DFT results

Q: What does r²SCAN give for an Al-on-Co substitution (AlCo) in B20 cobalt monosilicide (remark: not checked against measurements)?
A: The lowest principal elastic dipole moment (positive sign: defect expands the lattice) is 9.4 eV, the second-largest principal component of the elastic dipole tensor (positive if the defect expands the lattice) is 9.4 eV and the maximum eigenvalue of the elastic dipole tensor Pij (positive = expansive) is 13.3 eV.

Q: What does HSE06 give for an Ag-on-Sn substitution (AgSn) in rutile stannic oxide in P4₂/mnm, no. 136 (lowest-energy configuration for each charge state) (remark: the supercell may bias an open shell's anisotropy; not checked against measurements)?
A: The minimum eigenvalue of the elastic dipole tensor P(q = -1), electron chemical potential at the VBM (positive for a defect that expands the host) is 3.6 eV, the elastic dipole P_mid (intermediate eigenvalue, positive for outward expansion of the crystal), charge -1, EF = VBM is 5.6 eV and the highest principal component of the elastic dipole tensor, P_max (charge state -1, Fermi level at the valence band maximum, positive for expansion of the host) is 5.8 eV.

Q: What does HSE06 give for a F interstitial (Fᵢ) in B3 aluminum arsenide (lowest-energy state along the hop path) (remark: not checked against measurements)?
A: The minimum eigenvalue of the elastic dipole tensor P(q = -1), electron chemical potential at the VBM (positive for a defect that expands the host) is 0.1 eV, the elastic dipole P_mid (intermediate eigenvalue, positive for outward expansion of the crystal), charge -1, EF = VBM is 2.8 eV and the highest principal component of the elastic dipole tensor, P_max (charge state -1, Fermi level at the valence band maximum, positive for expansion of the host) is 3.7 eV.

Q: What does r²SCAN give for a P-on-Si substitution (PSi) in low quartz (silicon dioxide) (lowest-energy configuration for each charge state) (remark: not checked against measurements)?
A: The minimum eigenvalue of the elastic dipole tensor P(q = +1), electron chemical potential at the VBM (positive for a defect that expands the host) is -4.0 eV, the elastic dipole P_mid (intermediate eigenvalue, positive for outward expansion of the crystal), charge +1, EF = VBM is -1.9 eV and the highest principal component of the elastic dipole tensor, P_max (charge state +1, Fermi level at the valence band maximum, positive for expansion of the host) is -1.6 eV.

Q: What does HSE06 give for a Sc-on-La substitution (ScLa) in hexagonal lanthana (lowest-energy configuration for each charge state) (remark: the supercell may bias an open shell's anisotropy; unreliable, as a carrier is only weakly bound; not checked against measurements)?
A: The minimum eigenvalue of the elastic dipole tensor P(q = -1), electron chemical potential at the VBM (positive for a defect that expands the host) is -3.7 eV, the elastic dipole P_mid (intermediate eigenvalue, positive for outward expansion of the crystal), charge -1, EF = VBM is -2.5 eV and the highest principal component of the elastic dipole tensor, P_max (charge state -1, Fermi level at the valence band maximum, positive for expansion of the host) is -0.7 eV.

Task: estimate the DD-r2SCAN result for Ge on P's site in zinc-blende GaP in F-43m (in its lowest form at each charge) (remark: not checked against measurements).
Answer: lowest principal value of the force dipole tensor at defect charge q = 0 (positive when it dilates the crystal) -0.5 eV, P2 (q = 0), elastic dipole tensor eigenvalue with P1 ≤ P2 ≤ P3 (positive for expansion) 5.5 eV and highest principal component of the elastic dipole tensor, P_max (charge state 0, positive for expansion of the host) 5.5 eV

Q: What does RPBE give for S on a lattice site (STi) in alpha-titanium in P6₃/mmc, no. 194 (remark: the same calculation in PBEsol missed its lab check)?
A: The lowest principal elastic dipole moment (positive sign: defect expands the lattice) is -13.2 eV, the second-largest principal component of the elastic dipole tensor (positive if the defect expands the lattice) is -8.4 eV and the maximum eigenvalue of the elastic dipole tensor Pij (positive = expansive) is 7.6 eV.

Task: estimate the HSE06 result for interstitial As in zinc-blende GaAs in F-43m (in its lowest form at each charge).
Answer: minimum eigenvalue of the elastic dipole tensor P(q = -1), electron chemical potential at the VBM (positive for a defect that expands the host) 8.4 eV, elastic dipole P_mid (intermediate eigenvalue, positive for outward expansion of the crystal), charge -1, EF = VBM 11.9 eV and highest principal component of the elastic dipole tensor, P_max (charge state -1, Fermi level at the valence band maximum, positive for expansion of the host) 16.9 eV

Task: estimate the HSE06 result for a silicon–germanium divacancy (VSi–VGe) in zincblende GeSi in F4̄3m, no. 216 (chemically ordered alloy, most stable configuration at every charge state) (remark: the spin is unsure; not checked against measurements).
Answer: minimum eigenvalue of the elastic dipole tensor P(q = -2), electron chemical potential at the VBM (positive for a defect that expands the host) -16.7 eV, elastic dipole P_mid (intermediate eigenvalue, positive for outward expansion of the crystal), charge -2, EF = VBM -16.7 eV and highest principal component of the elastic dipole tensor, P_max (charge state -2, Fermi level at the valence band maximum, positive for expansion of the host) -9.8 eV

Q: What does DD-r2SCAN give for an oxygen–aluminum divacancy (VO–VAl) in rhombohedral LAO in R3̄c, no. 167 (lowest-energy configuration for each charge state) (remark: rough, as the host's stress is far from linear; the supercell may bias an open shell's anisotropy; not checked against measurements)?
A: The minimum eigenvalue of the elastic dipole tensor P(q = -2), electron chemical potential at the VBM (positive for a defect that expands the host) is 1.3 eV, the elastic dipole P_mid (intermediate eigenvalue, positive for outward expansion of the crystal), charge -2, EF = VBM is 8.7 eV and the highest principal component of the elastic dipole tensor, P_max (charge state -2, Fermi level at the valence band maximum, positive for expansion of the host) is 8.9 eV.

Task: estimate the PBEsol result for interstitial Ti in wurtzite GaN in P63mc (in the lowest form on its migration path) (remark: the supercell may bias an open shell's anisotropy; not checked against measurements).
Answer: minimum eigenvalue of the elastic dipole tensor P(q = +2), electron chemical potential at the VBM (positive for a defect that expands the host) 9.4 eV, elastic dipole P_mid (intermediate eigenvalue, positive for outward expansion of the crystal), charge +2, EF = VBM 21.5 eV and highest principal component of the elastic dipole tensor, P_max (charge state +2, Fermi level at the valence band maximum, positive for expansion of the host) 21.5 eV

Q: What does r²SCAN give for the O-O pair (Oᵢ–Oᵢ) in 4H-silicon carbide (lowest-energy configuration for each charge state) (remark: not checked against measurements)?
A: The lowest principal value of the force dipole tensor at defect charge q = 0 (positive when it dilates the crystal) is 17.1 eV, the P2 (q = 0), elastic dipole tensor eigenvalue with P1 ≤ P2 ≤ P3 (positive for expansion) is 17.1 eV and the highest principal component of the elastic dipole tensor, P_max (charge state 0, positive for expansion of the host) is 36.3 eV.

Q: What does r²SCAN give for an As-on-N substitution (AsN) in beta-silicon nitride (lowest-energy configuration for each charge state) (remark: not checked against measurements)?
A: The lowest principal value of the force dipole tensor at defect charge q = 0 (positive when it dilates the crystal) is 6.3 eV, the P2 (q = 0), elastic dipole tensor eigenvalue with P1 ≤ P2 ≤ P3 (positive for expansion) is 22.8 eV and the highest principal component of the elastic dipole tensor, P_max (charge state 0, positive for expansion of the host) is 32.0 eV.

Q: What does r²SCAN give for the O-Si pair (Oᵢ–Si(Hf)) in orthorhombic hafnia in Pca2₁, no. 29 (lowest-energy configuration for each charge state) (remark: the supercell may bias an open shell's anisotropy; not checked against measurements)?
A: The minimum eigenvalue of the elastic dipole tensor P(q = +1), electron chemical potential at the VBM (positive for a defect that expands the host) is -0.4 eV, the elastic dipole P_mid (intermediate eigenvalue, positive for outward expansion of the crystal), charge +1, EF = VBM is 3.3 eV and the highest principal component of the elastic dipole tensor, P_max (charge state +1, Fermi level at the valence band maximum, positive for expansion of the host) is 16.9 eV.

Q: What does DD-r2SCAN give for the H-vacancy pair (Hᵢ–V(O)) in α-quartz germania in P3₁21, no. 152 (lowest-energy configuration for each charge state) (remark: not checked against measurements)?
A: The minimum eigenvalue of the elastic dipole tensor P(q = +1), electron chemical potential at the VBM (positive for a defect that expands the host) is -7.1 eV, the elastic dipole P_mid (intermediate eigenvalue, positive for outward expansion of the crystal), charge +1, EF = VBM is -2.1 eV and the highest principal component of the elastic dipole tensor, P_max (charge state +1, Fermi level at the valence band maximum, positive for expansion of the host) is 1.6 eV.

Q: What does HSE06 give for a Cd-on-Mg substitution (CdMg) in cubic magnesia in Fm3̄m, no. 225 (lowest-energy configuration for each charge state) (remark: the supercell may bias an open shell's anisotropy; not checked against measurements)?
A: The minimum eigenvalue of the elastic dipole tensor P(q = +1), electron chemical potential at the VBM (positive for a defect that expands the host) is 7.5 eV, the elastic dipole P_mid (intermediate eigenvalue, positive for outward expansion of the crystal), charge +1, EF = VBM is 7.5 eV and the highest principal component of the elastic dipole tensor, P_max (charge state +1, Fermi level at the valence band maximum, positive for expansion of the host) is 11.4 eV.

Task: estimate the HSE06 result for Zn on B's site in cubic BN (in its lowest form at each charge) (remark: not checked against measurements).
Answer: minimum eigenvalue of the elastic dipole tensor P(q = +1), electron chemical potential at the VBM (positive for a defect that expands the host) 21.2 eV, elastic dipole P_mid (intermediate eigenvalue, positive for outward expansion of the crystal), charge +1, EF = VBM 21.2 eV and highest principal component of the elastic dipole tensor, P_max (charge state +1, Fermi level at the valence band maximum, positive for expansion of the host) 29.6 eV

Task: estimate the HSE06 result for the vacancy-F pair (VO–FO) in α-aluminum oxide in R3̄c, no. 167 (lowest-energy state along the hop path) (remark: the pair may not be bound; a rival form or path lies close; not checked against measurements).
Answer: minimum eigenvalue of the elastic dipole tensor P(q = +3), electron chemical potential at the VBM (positive for a defect that expands the host) -0.3 eV, elastic dipole P_mid (intermediate eigenvalue, positive for outward expansion of the crystal), charge +3, EF = VBM 4.2 eV and highest principal component of the elastic dipole tensor, P_max (charge state +3, Fermi level at the valence band maximum, positive for expansion of the host) 26.9 eV

Task: estimate the r²SCAN result for the In vacancy (VIn) in monoclinic IGZO in P2/m, no. 10 (chemically ordered cations, lowest-energy relaxed structure in each charge state) (remark: a doubtful state; the supercell may bias an open shell's anisotropy; not checked against measurements).
Answer: lowest principal value of the force dipole tensor at defect charge q = 0 (positive when it dilates the crystal) -0.7 eV, P2 (q = 0), elastic dipole tensor eigenvalue with P1 ≤ P2 ≤ P3 (positive for expansion) 2.2 eV and highest principal component of the elastic dipole tensor, P_max (charge state 0, positive for expansion of the host) 11.2 eV

Q: What does HSE06 give for a Cu-on-Y substitution (CuY) in cubic yttria (lowest-energy configuration for each charge state) (remark: the supercell may bias an open shell's anisotropy; not checked against measurements)?
A: The minimum eigenvalue of the elastic dipole tensor P(q = -1), electron chemical potential at the VBM (positive for a defect that expands the host) is -7.4 eV, the elastic dipole P_mid (intermediate eigenvalue, positive for outward expansion of the crystal), charge -1, EF = VBM is -1.6 eV and the highest principal component of the elastic dipole tensor, P_max (charge state -1, Fermi level at the valence band maximum, positive for expansion of the host) is 1.7 eV.

Q: What does HSE06 give for Zr on Ge's site in diamond-cubic Ge in Fd-3m (in its lowest form at each charge)?
A: The lowest principal value of the force dipole tensor at defect charge q = 0 (positive when it dilates the crystal) is -7.5 eV, the P2 (q = 0), elastic dipole tensor eigenvalue with P1 ≤ P2 ≤ P3 (positive for expansion) is 7.5 eV and the highest principal component of the elastic dipole tensor, P_max (charge state 0, positive for expansion of the host) is 7.5 eV.

Q: What does HSEsol give for the Ga-B pair (GaSi–BSi) in diamond cubic silicon (lowest-energy configuration for each charge state) (remark: the pair may not be bound)?
A: The minimum eigenvalue of the elastic dipole tensor P(q = -2), electron chemical potential at the VBM (positive for a defect that expands the host) is -9.4 eV, the elastic dipole P_mid (intermediate eigenvalue, positive for outward expansion of the crystal), charge -2, EF = VBM is -9.4 eV and the highest principal component of the elastic dipole tensor, P_max (charge state -2, Fermi level at the valence band maximum, positive for expansion of the host) is -8.8 eV.

Task: estimate the HSE06 result for a Co-on-Ti substitution (CoTi) in anatase titania in I4₁/amd, no. 141 (lowest-energy configuration for each charge state) (remark: the supercell may bias an open shell's anisotropy; not checked against measurements).
Answer: minimum eigenvalue of the elastic dipole tensor P(q = -1), electron chemical potential at the VBM (positive for a defect that expands the host) -0.3 eV, elastic dipole P_mid (intermediate eigenvalue, positive for outward expansion of the crystal), charge -1, EF = VBM 1.5 eV and highest principal component of the elastic dipole tensor, P_max (charge state -1, Fermi level at the valence band maximum, positive for expansion of the host) 3.9 eV

Q: What does PBEsol give for a Co interstitial (Coᵢ) in cubic carbon in Fd3̄m, no. 227 (lowest-energy state along the hop path) (remark: a rival form or path lies close; the same calculation in r2SCAN missed its lab check)?
A: The minimum eigenvalue of the elastic dipole tensor P(q = +1), electron chemical potential at the VBM (positive for a defect that expands the host) is 28.3 eV, the elastic dipole P_mid (intermediate eigenvalue, positive for outward expansion of the crystal), charge +1, EF = VBM is 38.9 eV and the highest principal component of the elastic dipole tensor, P_max (charge state +1, Fermi level at the valence band maximum, positive for expansion of the host) is 53.4 eV.

Task: estimate the HSE06 result for the Be vacancy (VBe) in wurtzite beryllia in P6₃mc, no. 186 (lowest-energy configuration for each charge state) (remark: not checked against measurements).
Answer: lowest principal value of the force dipole tensor at defect charge q = 0 (positive when it dilates the crystal) 2.0 eV, P2 (q = 0), elastic dipole tensor eigenvalue with P1 ≤ P2 ≤ P3 (positive for expansion) 2.9 eV and highest principal component of the elastic dipole tensor, P_max (charge state 0, positive for expansion of the host) 6.9 eV

Q: What does DD-r2SCAN give for a C-on-O substitution (CO) in monoclinic HZO in Pc, no. 7 (chemically ordered alloy, most stable configuration at every charge state) (remark: the supercell may bias an open shell's anisotropy; not checked against measurements)?
A: The minimum eigenvalue of the elastic dipole tensor P(q = +3), electron chemical potential at the VBM (positive for a defect that expands the host) is 5.5 eV, the elastic dipole P_mid (intermediate eigenvalue, positive for outward expansion of the crystal), charge +3, EF = VBM is 8.3 eV and the highest principal component of the elastic dipole tensor, P_max (charge state +3, Fermi level at the valence band maximum, positive for expansion of the host) is 15.5 eV.

Task: estimate the HSE06 result for the vacancy-Ga pair (VZn–GaZn) in wurtzite zinc(II) oxide in P6₃mc, no. 186 (lowest-energy state along the hop path) (remark: a rival form or path lies close; not checked against measurements).
Answer: minimum eigenvalue of the elastic dipole tensor P(q = -1), electron chemical potential at the VBM (positive for a defect that expands the host) -0.2 eV, elastic dipole P_mid (intermediate eigenvalue, positive for outward expansion of the crystal), charge -1, EF = VBM 0.4 eV and highest principal component of the elastic dipole tensor, P_max (charge state -1, Fermi level at the valence band maximum, positive for expansion of the host) 1.3 eV

Task: estimate the r²SCAN result for the Ti–vacancy pair (VW–TiW) in bcc tungsten (lowest-energy state along the hop path) (remark: a rival form or path lies close; the same calculation in PBEsol missed its lab check).
Answer: lowest principal elastic dipole moment (positive sign: defect expands the lattice) -11.8 eV, second-largest principal component of the elastic dipole tensor (positive if the defect expands the lattice) -11.7 eV and maximum eigenvalue of the elastic dipole tensor Pij (positive = expansive) -11.4 eV

Task: estimate the r²SCAN result for the Ag–vacancy pair (VRh–AgRh) in cubic rhodium metal in Fm3̄m, no. 225 (lowest-energy state along the hop path) (remark: the same calculation in PBEsol missed its lab check).
Answer: lowest principal elastic dipole moment (positive sign: defect expands the lattice) -4.3 eV, second-largest principal component of the elastic dipole tensor (positive if the defect expands the lattice) -2.7 eV and maximum eigenvalue of the elastic dipole tensor Pij (positive = expansive) -1.8 eV

Q: What does HSE06 give for an Ag-on-Ga substitution (AgGa) in beta-gallium(III) oxide in C2/m, no. 12 (lowest-energy configuration for each charge state) (remark: the supercell may bias an open shell's anisotropy; not checked against measurements)?
A: The lowest principal value of the force dipole tensor at defect charge q = 0 (positive when it dilates the crystal) is 6.4 eV, the P2 (q = 0), elastic dipole tensor eigenvalue with P1 ≤ P2 ≤ P3 (positive for expansion) is 8.3 eV and the highest principal component of the elastic dipole tensor, P_max (charge state 0, positive for expansion of the host) is 9.2 eV.

Task: estimate the r²SCAN result for a Pb-on-Zr substitution (PbZr) in monoclinic zirconium dioxide in P2₁/c, no. 14 (lowest-energy configuration for each charge state) (remark: not checked against measurements).
Answer: minimum eigenvalue of the elastic dipole tensor P(q = -2), electron chemical potential at the VBM (positive for a defect that expands the host) 12.7 eV, elastic dipole P_mid (intermediate eigenvalue, positive for outward expansion of the crystal), charge -2, EF = VBM 19.9 eV and highest principal component of the elastic dipole tensor, P_max (charge state -2, Fermi level at the valence band maximum, positive for expansion of the host) 26.8 eV

Q: What does PBEsol give for the vacancy-Zr pair (VAl–ZrAl) in wurtzite aluminum nitride in P6₃mc, no. 186 (lowest-energy state along the hop path) (remark: a rival form or path lies close; not checked against measurements)?
A: The minimum eigenvalue of the elastic dipole tensor P(q = -2), electron chemical potential at the VBM (positive for a defect that expands the host) is -12.8 eV, the elastic dipole P_mid (intermediate eigenvalue, positive for outward expansion of the crystal), charge -2, EF = VBM is 25.7 eV and the highest principal component of the elastic dipole tensor, P_max (charge state -2, Fermi level at the valence band maximum, positive for expansion of the host) is 28.3 eV.